DFT (LDA) predicts that ordered Cd0.5Hg0.5S (space group P3m1) (+0.75% biaxial strain in the (0001) plane) has a minimum optical phonon frequency ω_min at the Γ point (imaginary modes negative) of 30.14 1/cm.

SevenNet-l3i5 (machine-learned potential) gives 2H-AsGa (at 2 GPa) a minimum optical phonon frequency ω_min at the Γ point (imaginary modes negative) of 59.71 1/cm.

DFT-PBEsol gives HfPtSi (space group F-43m) (on the lattice of TiPtSi) a minimum optical phonon frequency ω_min at the Γ point (imaginary modes negative) of 222.6 1/cm.

MACE-MPA-0 (machine-learned potential) predicts that ordered Sn0.375Si0.625 (space group P-43m) (+1.2% uniaxial strain along [111]) has a minimum optical phonon frequency ω_min at the Γ point (imaginary modes negative) of 79.21 1/cm.

PET-OMat-S (machine-learned potential) gives CMoN4Ti4 (space group R3m) a minimum optical phonon frequency ω_min at the Γ point (imaginary modes negative) of 88.65 1/cm.

DFT (LDA) gives a 2D sheet of H2Mg2O3 (remark: doubtful) a minimum optical phonon frequency ω_min at the Γ point (imaginary modes negative) of 151.4 1/cm.

DFT-PBEsol gives SnSi3 (space group P-3m1) (-1.5% biaxial strain in the (10-10) plane, other dimensions held) a minimum optical phonon frequency ω_min at the Γ point (imaginary modes negative) of 44.71 1/cm.

MACE-MPA-0 (machine-learned potential) predicts that Mn2NiNbO6 (space group R3) (remark: not the ground state) has a minimum optical phonon frequency ω_min at the Γ point (imaginary modes negative) of -143.7 1/cm.

PET-OMat-S (machine-learned potential) gives AsBaCaI (space group Pmm2) a minimum optical phonon frequency ω_min at the Γ point (imaginary modes negative) of 24.16 1/cm.

PET-OMAD-S (machine-learned potential) gives C5Hf2NbTa2 (space group Imm2) a minimum optical phonon frequency ω_min at the Γ point (imaginary modes negative) of 103.2 1/cm.

MACE-MPA-0 (machine-learned potential) predicts that BaIr6NbSi4 (space group P6/mmm) has a minimum optical phonon frequency ω_min at the Γ point (imaginary modes negative) of -97.69 1/cm.

rev-vdW-DF2 gives B2O3 (space group R-3c) a minimum optical phonon frequency ω_min at the Γ point (imaginary modes negative) of 43.41 1/cm.

PET-MAD-S 1.6 (machine-learned potential) predicts that AuScSe2 (space group P3m1) has a minimum optical phonon frequency ω_min at the Γ point (imaginary modes negative) of 71.85 1/cm.

SevenNet-0 (machine-learned potential) predicts that a 2D sheet of S2W (-1% biaxial strain in its plane) has a minimum optical phonon frequency ω_min at the Γ point (imaginary modes negative) of 213.4 1/cm.

AM05 predicts that ordered W0.5Mo0.5 (space group Cmmm) (+0.8% uniaxial strain along [001]) has a minimum optical phonon frequency ω_min at the Γ point (imaginary modes negative) of 145.3 1/cm.

DFT-PBE gives TiVGe2 (space group Pmm2) a minimum optical phonon frequency ω_min at the Γ point (imaginary modes negative) of 83.59 1/cm.

MACE-MPA-0 (machine-learned potential) predicts that Fe2O6SrZr (space group Imm2) has a minimum optical phonon frequency ω_min at the Γ point (imaginary modes negative) of -177.2 1/cm.

WC gives a 2D sheet of B2NP (-3% biaxial strain in its plane) a minimum optical phonon frequency ω_min at the Γ point (imaginary modes negative) of -106.0 1/cm.

DFT-PBEsol gives a 2D sheet of HfSiTe a minimum optical phonon frequency ω_min at the Γ point (imaginary modes negative) of 59.68 1/cm.

PET-OMat-S (machine-learned potential) predicts that NiPdPtRu (space group Pmmm) has a minimum optical phonon frequency ω_min at the Γ point (imaginary modes negative) of 114.7 1/cm.

GFN1-xTB (tight binding) gives GeSi7 (space group Pm) (-2.4% uniaxial strain along [001]) a minimum optical phonon frequency ω_min at the Γ point (imaginary modes negative) of 71.17 1/cm.

DFT-PBEsol predicts that ordered Sn0.5Ge0.5O2 (space group Cmmm) (on the lattice of TiGeO4) has a minimum optical phonon frequency ω_min at the Γ point (imaginary modes negative) of -60.63 1/cm, a ⟨ε∞⟩ of 4.118 and a zero-frequency electronic refractive index (directional average) of 2.029.

PET-OMat-S (machine-learned potential) gives MoO9W2 (space group Cmmm) a minimum optical phonon frequency ω_min at the Γ point (imaginary modes negative) of -329.1 1/cm.

PET-MAD-S 1.6 (machine-learned potential) gives Si12Ta4TiZr (space group P2) a minimum optical phonon frequency ω_min at the Γ point (imaginary modes negative) of 117.7 1/cm.